With RPBE//rev-vdW-DF2, we obtain for the reaction IrCl3* → IrCl2* + Cl* on Si-terminated IrSi(011) (axes b < a < c) precovered with 7.6 Si per nm² (1.57 nm² cell) (remark: no saddle, as the path falls straight to the products; the top lies below the separated reactants or products) a barrier along the proposed path, relative to the gas-phase reactant of -4.99 eV. With optB88-vdW//rev-vdW-DF2, we obtain for the reaction Ni(CH2CHCH2)2* → Ni(CH2CHCH2)* + CH2CHCH2* on Ni-terminated δ-Ni2Si(100) (axes b < a < c) precovered with 22.9 Ni per nm² (1.05 nm² cell) (remark: the same calculation in rev-vdW-DF2 missed its lab check on clean surfaces' barriers; no saddle, as the path falls straight to the products) a barrier along the proposed path, relative to the gas-phase reactant of -3.47 eV. With optB88-vdW//rev-vdW-DF2, we obtain for the reaction AlH3(N(CH3)3)* → AlH2(N(CH3)3)* + H* on Al-terminated RuAl(100) precovered with 13.0 F per nm² (1.07 nm² cell) (remark: the same calculation in rev-vdW-DF2 missed its lab check on clean surfaces' barriers; the surface itself rearranges; the layer rearranges into a higher form than its reference, and a lower one may exist; no saddle, as the path falls straight to the products; the top lies below the separated reactants or products) a barrier along the proposed path, relative to the gas-phase reactant of -2.19 eV. With rev-vdW-DF2, we obtain for Ru(CH2CHCHCH2)(CO)3* → Ru(CO)3* + CH2CHCHCH2* on NH/Ru(0001) (NH precoverage = 7.5 nm⁻²) (1.59 nm² cell) (remark: this method missed its lab check on clean surfaces' barriers; the layer has a lower arrangement that the search missed; no saddle, and the path may rise further) a barrier along the proposed path, relative to the gas-phase reactant of -1.68 eV. Calculations on the reaction I2* → 2 I* on N-terminated ε-TaN(10-11) with rev-vdW-DF2 (remark: this method missed its lab check; no saddle, as the path falls straight to the products; a reactant or product has no intact minimum) yield a barrier along the proposed path, relative to the gas-phase reactant of -1.08 eV. Calculations on the reaction NbF5* → NbF4* + F* on Si-terminated NbSi2(10-12) precovered with 13.7 F per nm² (1.53 nm² cell) with optB88-vdW//rev-vdW-DF2 (remark: the same calculation in rev-vdW-DF2 missed its lab check on clean surfaces' barriers; the surface itself rearranges; the layer rearranges into a higher form than its reference, and a lower one may exist; may include a further rebuilding of the surface; no saddle, and the path may rise further) yield a barrier along the proposed path, relative to the gas-phase reactant of 2.07 eV. Calculations on the reaction WO2* → WO* + O* on Si-terminated tetragonal WSi2(112) precovered with 12.1 O per nm² (1.24 nm² cell) with RPBE//rev-vdW-DF2 (remark: the surface itself rearranges; the layer rearranges into a higher form than its reference, and a lower one may exist; may include a further rebuilding of the surface; any barrier to entering the layer is left out; no saddle, and the path may rise further) yield a barrier along the proposed path, relative to the gas-phase reactant of -1.58 eV. With rev-vdW-DF2, we obtain for the surface reaction Al(CH3)2Cl* → Al(CH3)2* + Cl* on IrAl (110), Al/Ir-terminated, carrying 7.8 Cl per nm² beforehand (1.02 nm² cell) (remark: this method missed its lab check on clean surfaces' barriers; the layer rearranges into a higher form than its reference, and a lower one may exist; no saddle was found on the path) a barrier along the proposed path, relative to the gas-phase reactant of 1.95 eV.